Calculated properties

(0001) surface of α-quartz SiO2 with 9.7 F per nm², then 0.7 HF per nm² adsorbed, 1.44 nm² surface cell; r2SCAN+rVV10 (remark: a rebuilt layer, which a real surface needn't reach; from a provisional projection); mean F-Si ICOHP for added F bonded to 1 Si: -9.14 eV; mean fluorine–silicon bond order (ICOBI) for added fluorine bound to 1 Si: 0.67
2.0 HF nm⁻² on initially bare Si(111) with the (2×2) adatom–rest-atom reconstruction, 1.53 nm² surface cell; r2SCAN+rVV10 (remark: a rebuilt layer, which a real surface needn't reach; from a provisional projection); mean F-Si ICOHP for added F bonded to 1 Si: -7.92 eV; mean fluorine–silicon bond order (ICOBI) for added fluorine bound to 1 Si: 0.64